| formula | theory | remark | result |
|---|---|---|---|
| Cu/Cu(111), single adatom at a B-type step with alternating Cu and Si edge atoms | transition-state theory on PBEsol with r2SCAN+rVV10's prefactor | the same calculation in r2SCAN+rVV10 missed its lab check on barriers; the added element's arrangement is assumed | rate per path of hopping on the terrace (25 °C) 3.6e+10 s⁻¹; rate per path of hopping on the terrace (100 °C) 8.2e+10 s⁻¹ |
| isolated Ir adatom at a close-packed step of the Ir(100) surface | transition-state theory on RPBE with r2SCAN+rVV10's prefactor | the same calculation in r2SCAN+rVV10 missed its lab check on barriers | rate per path of hopping on the terrace (25 °C) 1.3e-05 s⁻¹; rate per path of hopping on the terrace (100 °C) 0.037 s⁻¹; rate per path of hopping on the terrace (250 °C) 310 s⁻¹; rate per path of hopping on the terrace (400 °C) 47000 s⁻¹ |
| isolated Cu adatom at the A-type step (square microfacet) of Ru(0001) | transition-state theory on PBEsol | the same calculation in r2SCAN+rVV10 missed its lab check on barriers | rate per path of hopping on the terrace (25 °C) 1.6e+10 s⁻¹; rate per path of hopping on the terrace (100 °C) 4.2e+10 s⁻¹ |
| one adsorbed Mo atom at a step along the close-packed direction of Mo(110) with an alternating Mo–Sb edge | transition-state theory on RPBE with r2SCAN+rVV10's prefactor | the same calculation in r2SCAN+rVV10 missed its lab check on barriers; the adatom is metastable, as it's lower once it enters or rearranges the surface; the added element's arrangement is assumed | rate per path of hopping on the terrace (25 °C) 990 s⁻¹; rate per path of hopping on the terrace (100 °C) 74000 s⁻¹; rate per path of hopping on the terrace (250 °C) 1e+07 s⁻¹; rate per path of hopping on the terrace (400 °C) 1.5e+08 s⁻¹ |
| isolated Rh adatom at an W-alloyed A-type step edge on Rh(111) (W in alternate edge sites) | transition-state theory on r2SCAN+rVV10 with PBEsol's prefactor | this method missed its lab check on barriers; the slab's magnetism may be an artefact; the added element's arrangement is assumed | rate per path of hopping on the terrace (25 °C) 2e+08 s⁻¹; rate per path of hopping on the terrace (100 °C) 1.3e+09 s⁻¹; rate per path of hopping on the terrace (250 °C) 1.1e+10 s⁻¹; rate per path of hopping on the terrace (400 °C) 3.7e+10 s⁻¹ |